Fe on B's site in BN in F-43m (net spin 4 μB at charge +1 and 5 μB at charge 0, in a metastable form at charge +1) was studied in HISS (remark: a lower electronic state was found; such values missed their lab check), where its relaxation energy in charge state +1, from the equilibrium geometry of charge state 0 equals 0.43 eV, its Huang–Rhys factor for lattice relaxation after the charge-state change 0 → +1, evaluated in charge state +1 equals 3.9, its effective phonon energy at charge +1, +1/0 configuration coordinate equals 92 meV, its relaxation energy in charge state 0, from the equilibrium geometry of charge state +1 equals 0.48 eV, its Huang–Rhys factor for lattice relaxation after the charge-state change +1 → 0, evaluated in charge state 0 equals 4.2 and its effective phonon energy at charge 0, +1/0 configuration coordinate equals 102 meV. Within RPBE//r2SCAN+rVV10, the reaction NH2(surface) + 1/2 F2(g) → F(surface) + 1/2 N2(g) + H2(g) on reconstructed α-cristobalite SiO₂(101) bearing NH₂, after substitution of 3.7 NH₂/nm² by F (periodic surface cell, 1.63 nm² in area) (remark: not checked against measurements; the surface is metastable, as it has a lower form) is found to have an average reaction energy from zero to this coverage of -2.79 eV. Within HSE06 on r2SCAN geometries, an O atom (of a hydroxyl; neighbours Ga at 1.83 Å (which has 4 O), Ga at 1.92 Å (5 O); H at 1.013 Å; 1.01 Å from the defect) at interstitial H (charge +1; as a hydroxyl; nearest metals Zn at 2.5 Å, Ga at 2.5 Å, Ga at 2.5 Å, Ga at 2.6 Å and Zn at 2.8 Å) in amorphous Ga-Zn mixed oxide with a molar Ga-to-Zn ratio of 1:1 (remark: such values missed their lab check; a learned potential made the glass; includes a lasting rearrangement of the glass) is found to have a C_Q (e²qQ/h) of ¹⁷O of 7.56 MHz and a ηQ of 0.33. substitutional N on the O site near the interface of Al₂SiO₅ on GaN(0001) (amorphous Al₂SiO₅ side of interface 1, 0.8 Å in, GaN Ga face (0001), bonded to 2 Al + 1 Ga) was studied in DFT (r2SCAN) (remark: one site in one model; the same calculation in HSE06 missed its lab check), where its E(0/-1) − EV, with EV of GaN equals 1.63 eV.